First-principles data

PBEsol on r2SCAN geometries gives Ta-site Zr in amorphous Ta<sub>75</sub>Si<sub>25</sub> (sample mean, one value per site) (remark: not checked against measurements; a learned potential made the glass; only 1 site gave a value; sites were chosen for an easy hop of the host's atom) a binding energy of the solute–V_Ta pair at neighbouring sites (positive = bound) of 0.40 eV, an E<sub>m</sub> into a neighbouring V_Ta of 0.58 eV and an activation energy of the vacancy hop relative to that of Ta itself (difference in barriers minus vacancy binding) of -0.58 eV. RPBE on r2SCAN geometries gives Ta-site Rh in amorphous TaC (sample mean, one value per site) (remark: not checked against measurements; a learned potential made the glass; some hops don't start from their lowest state; sites were chosen for an easy hop of the host's atom) a binding energy of the solute–V_Ta pair at neighbouring sites (positive = bound) of -0.42 eV and an activation energy of the vacancy hop relative to that of Ta itself (difference in barriers minus vacancy binding) of -0.32 eV. RPBE on r2SCAN geometries gives Ta-site Pd in amorphous Ir<sub>45</sub>Ta<sub>55</sub> (sample mean, one value per site) (remark: not checked against measurements; a learned potential made the glass; only 1 site gave a value; sites were chosen for an easy hop of the host's atom) a binding energy of the solute–V_Ta pair at neighbouring sites (positive = bound) of -0.32 eV and an E<sub>m</sub> into a neighbouring V_Ta of 0.31 eV. RPBE on r2SCAN geometries gives Be on Ta's site in amorphous Ta39Al14N47 (mean over sites) (remark: not checked against measurements; a learned potential made the glass; only 1 site gave a value; sites were chosen for an easy hop of the host's atom) a binding energy of the solute–V_Ta pair at neighbouring sites (positive = bound) of 0.06 eV and an activation energy of the vacancy hop relative to that of Ta itself (difference in barriers minus vacancy binding) of -1.59 eV.